First-principles data

1. reaction AlCpI2* → AlCpI* + I* on Al/Rh-terminated RhAl(110): harmonic transition-state theory on optB88-vdW//rev-vdW-DF2 (remark: the same calculation in rev-vdW-DF2 missed its lab check on barriers) log10 of the reactive sticking probability at 300 °C 0.0
2. WOCl$_4$* → WOCl$_3$* + Cl* on Si-terminated tetragonal WSi$_2$(112) with 6.4 Cl/nm² preadsorbed, supercell area of 1.24 nm²: harmonic transition-state theory on r²SCAN+rVV10//rev-vdW-DF2 (remark: the same calculation in rev-vdW-DF2 missed its lab check on clean surfaces' barriers; the layer has a lower arrangement that the search missed; the surface itself rearranges; may include a further rebuilding of the surface; any barrier to entering the layer is left out; only an estimate, as no saddle converged; may be too fast, as any rise to the separated fragments isn't counted) common logarithm of the reaction probability per surface collision from the gas phase at 300 °C, layer blocking not included -5.9
3. Br loss from MoO$_2$Br$_2$* to give MoO$_2$Br* and Br* on the Si-terminated (110) facet of Mo$_3$Si already carrying 17.7 Mo adatoms per nm², supercell area of 1.35 nm²: harmonic transition-state theory on optB88-vdW//rev-vdW-DF2 (remark: the same calculation in rev-vdW-DF2 missed its lab check on clean surfaces' barriers; may be too fast, as any rise to the separated fragments isn't counted) log10 of the reactive sticking probability at 300 °C 0.0
4. the reaction SiH2I2* → SiH2I* + I* on Si-terminated NbSi2(10-12) precovered with 3.9 N(CH3)2 per nm², 1.53 nm² cell: harmonic transition-state theory on rev-vdW-DF2 (remark: this method missed its lab check on clean surfaces' barriers; the layer rearranges into a higher form than its reference, and a lower one may exist; any barrier to entering the layer is left out; only an estimate, as no saddle converged) common logarithm of the reaction probability per surface collision from the gas phase at 300 °C, layer blocking not included -8.0
5. reaction Ni(CH2CHCH2)(Cp)* → Ni(cyclo[CCHCHCHCH])(CH2CHCH2)* + H* on Ni/Si-terminated NiSi(111) precovered with 7.8 Ni per nm², supercell area of 1.16 nm²: harmonic transition-state theory on RPBE//rev-vdW-DF2 (remark: may be too fast, as any rise to the separated fragments isn't counted) log10 of the reactive sticking probability at 300 °C 0.0
6. decomposition of surface-bound (CH$_3$)$_3$CNH$_2$ to surface-bound CH$_3$C(CH$_2$)(CH$_3$)NH$_2$ and H on Mo(110) with 10.7 coadsorbed F atoms per nm², supercell area of 1.12 nm²: harmonic transition-state theory on rev-vdW-DF2 (remark: this method missed its lab check on clean surfaces' barriers; the layer has a lower arrangement that the search missed; the layer rearranges into a higher form than its reference, and a lower one may exist; any barrier to entering the layer is left out; may be too fast, as any rise to the separated fragments isn't counted) common logarithm of the reaction probability per surface collision from the gas phase at 300 °C, layer blocking not included 0.0
7. H loss from SiH$_3$CH$_3$* to give SiH$_2$CH$_3$* and H* on the Si-terminated (10$\bar{1}$2) facet of TaSi$_2$ already carrying 7.9 Br adatoms per nm², supercell area of 1.53 nm²: harmonic transition-state theory on RPBE//rev-vdW-DF2 (remark: the layer has a lower arrangement that the search missed; the surface itself rearranges; the layer rearranges into a higher form than its reference, and a lower one may exist; may include a further rebuilding of the surface; only an estimate, as no saddle converged) common logarithm of the reaction probability per surface collision from the gas phase at 300 °C, layer blocking not included -21.6
8. reaction Rh(C2H4)2(acac)* → Rh(CH3C(O)CHC(CH2)O)(C2H4)2* + H* on Rh(111) precovered with 1.3 acac per nm², 1.57 nm² cell, acac: acetylacetonate: harmonic transition-state theory on optB88-vdW//rev-vdW-DF2 (remark: the same calculation in rev-vdW-DF2 missed its lab check on clean surfaces' barriers; any barrier to entering the layer is left out; may be too fast, as any rise to the separated fragments isn't counted) common logarithm of the reaction probability per surface collision from the gas phase at 300 °C, layer blocking not included 0.0
9. SiH$_3$N(CH$_3$)$_2$* → N(CH$_3$)$_2$* + SiH$_3$* step on Si-terminated C54 TiSi$_2$(111) at an F pre-coverage of 13.2 nm⁻², supercell area of 1.36 nm²: harmonic transition-state theory on optB88-vdW//rev-vdW-DF2 (remark: the same calculation in rev-vdW-DF2 missed its lab check on clean surfaces' barriers; the layer has a lower arrangement that the search missed; the barrier may be too high, as the path starts above the reactants' lowest state; the surface itself rearranges; counts from the reactant's rearranged layer; the top may be too high, as its layer is in a higher form than the reactant's; the search may have missed a lower arrangement of the layer; may include a further rebuilding of the surface; the layer is metastable; any barrier to entering the layer is left out; may be too fast, as any rise to the separated fragments isn't counted) common logarithm of the reaction probability per surface collision from the gas phase at 300 °C, layer blocking not included -6.5
10. reaction TiCpCl3* → TiCl3* + (Cp)* on Al-terminated γ-TiAl(110) precovered with 7.3 Cl per nm², supercell area of 1.37 nm²: harmonic transition-state theory on rev-vdW-DF2 (remark: this method missed its lab check on clean surfaces' barriers; the surface itself rearranges; the program warned about an electronic state; counts from the reactant's rearranged layer; the search may have missed a lower arrangement of the layer; may include a further rebuilding of the surface; the layer is metastable; a lower path may have been missed; only an estimate, as no saddle converged; may be too fast, as any rise to the separated fragments isn't counted) common logarithm of the reaction probability per surface collision from the gas phase at 300 °C, layer blocking not included -16.9
11. CH$_3$OH(ads) → CH$_3$O(ads) + H(ads) on Ir(111) with 1.9 nm⁻² of preadsorbed hexafluoroacetylacetonate, 1.61 nm² cell, hfac: hexafluoroacetylacetonate: harmonic transition-state theory on optB88-vdW//rev-vdW-DF2 (remark: the same calculation in rev-vdW-DF2 missed its lab check on clean surfaces' barriers; the barrier may be too high, as the path starts above the reactants' lowest state; any barrier to entering the layer is left out) common logarithm of the reaction probability per surface collision from the gas phase at 300 °C, layer blocking not included -4.0
12. HCOOH(ads) → COOH(ads) + H(ads) on Ru(0001) at a CH$_2$CHCH$_2$ precoverage of 2.9 nm⁻², supercell area of 1.02 nm²: harmonic transition-state theory on optB88-vdW//rev-vdW-DF2 (remark: the same calculation in rev-vdW-DF2 missed its lab check on clean surfaces' barriers; any barrier to entering the layer is left out) common logarithm of the reaction probability per surface collision from the gas phase at 300 °C, layer blocking not included -1.1